Computed values

VO2(IO3) in Pc
functional: r²SCAN+D4
formation energy: -1.35 eV/atom

Ag2Pt in Cmcm, #63
functional: r²SCAN+rVV10
formation energy: 0.00 eV/atom

Ba4Sb2Te in I-42d
functional: r²SCAN+rVV10
formation energy: -1.58 eV/atom

In2Sr3BaO6Cl2 in Cmm2, #35
functional: r²SCAN+rVV10
formation energy: -2.65 eV/atom

PbSr7O8 in Fm-3m, #225
functional: r2SCAN
formation energy: -2.75 eV/atom

V2Ti3MgSi2O16 in P-4, #81
functional: r2SCAN
formation energy: -2.93 eV/atom

PbSc2B3 in P-3m1, #164
functional: r²SCAN+rVV10
formation energy: -0.70 eV/atom

I-WCu2S4
functional: r2SCAN
formation energy: -0.55 eV/atom